Relaxed structures from a DFT study of the reaction Rh(acac)(cod)* → Rh(CH3C(O)CHC(CH2)O)(cod)* + H* on Rh(111) precovered with 7.6 O per nm²

They can include metastable forms and reference structures, such as a clean host or a free molecule. Learned potentials proposed many of the starting structures, and made any amorphous part.

A slab (O12Rh100), relaxed in rev-vdW-DF2 with the first 50 atoms held:
112
Lattice="13.4753 0 0 -6.7377 11.67 0 0 0 27.5" pbc="T T F"
Rh 0 1.556 6
Rh 2.695 1.556 6
Rh 5.39 1.556 6
Rh 8.085 1.556 6
Rh 10.78 1.556 6
Rh -1.347 3.89 6
Rh 1.348 3.89 6
Rh 4.043 3.89 6
Rh 6.738 3.89 6
Rh 9.433 3.89 6
Rh -2.695 6.224 6
Rh 0 6.224 6
Rh 2.695 6.224 6
Rh 5.39 6.224 6
Rh 8.085 6.224 6
Rh -4.043 8.558 6
Rh -1.347 8.558 6
Rh 1.348 8.558 6
Rh 4.043 8.558 6
Rh 6.738 8.558 6
Rh -5.39 10.892 6
Rh -2.695 10.892 6
Rh 0 10.892 6
Rh 2.695 10.892 6
Rh 5.39 10.892 6
Rh 1.348 0.778 8.2
Rh 4.043 0.778 8.2
Rh 6.738 0.778 8.2
Rh 9.433 0.778 8.2
Rh 12.128 0.778 8.2
Rh 0 3.112 8.2
Rh 2.695 3.112 8.2
Rh 5.39 3.112 8.2
Rh 8.085 3.112 8.2
Rh 10.78 3.112 8.2
Rh -1.347 5.446 8.2
Rh 1.348 5.446 8.2
Rh 4.043 5.446 8.2
Rh 6.738 5.446 8.2
Rh 9.433 5.446 8.2
Rh -2.695 7.78 8.2
Rh 0 7.78 8.2
Rh 2.695 7.78 8.2
Rh 5.39 7.78 8.2
Rh 8.085 7.78 8.2
Rh -4.043 10.114 8.2
Rh -1.347 10.114 8.2
Rh 1.348 10.114 8.2
Rh 4.043 10.114 8.2
Rh 6.738 10.114 8.2
Rh -1.349 2.336 10.339
Rh -4.043 7.002 10.34
Rh 1.341 7 10.333
Rh 4.046 7.001 10.335
Rh 2.696 9.344 10.336
Rh -1.356 11.667 10.346
Rh 0.012 0.013 10.369
Rh 2.69 -0.001 10.411
Rh 8.082 0.005 10.379
Rh 10.784 0.006 10.38
Rh 1.35 2.319 10.387
Rh 4.048 2.323 10.363
Rh 6.726 2.331 10.361
Rh 9.425 2.333 10.387
Rh -2.695 4.667 10.391
Rh -0.007 4.658 10.382
Rh 2.685 4.657 10.356
Rh 5.389 4.66 10.363
Rh 8.083 4.672 10.374
Rh -1.356 7.003 10.38
Rh 6.742 7.01 10.378
Rh -5.374 9.343 10.369
Rh -2.71 9.342 10.39
Rh -0.016 9.341 10.376
Rh 5.406 9.348 10.38
Rh 5.33 6.201 12.503
Rh 0.063 6.252 12.514
Rh 2.691 6.279 12.514
Rh 1.394 8.532 12.516
Rh 4.008 8.528 12.512
Rh 2.698 10.825 12.51
Rh 8.095 1.514 12.631
Rh 4.066 3.942 12.577
Rh 6.623 3.915 12.589
Rh 1.386 3.974 12.617
Rh -1.271 8.518 12.619
Rh 6.665 8.543 12.642
Rh 5.353 10.84 12.636
Rh -5.382 10.906 12.613
Rh 5.372 1.547 12.714
Rh 10.748 1.494 12.655
Rh 0.019 1.562 12.702
Rh 2.661 1.56 12.667
Rh -1.316 3.935 12.667
Rh 9.381 3.892 12.676
Rh -2.634 6.214 12.651
Rh 8.006 6.24 12.66
Rh -4.044 8.568 12.702
Rh 0.058 10.833 12.657
Rh -2.736 10.854 12.698
O 7.926 3.132 13.809
O 10.777 3.093 13.82
O 2.779 3.224 13.841
O 9.416 5.476 13.821
O -1.298 10.05 13.85
O 6.761 10.132 13.842
O 6.805 0.722 13.864
O 12.085 0.714 13.862
O 3.969 0.762 13.893
O 0.055 3.197 13.861
O -2.61 7.761 13.854
O 7.998 7.783 13.873
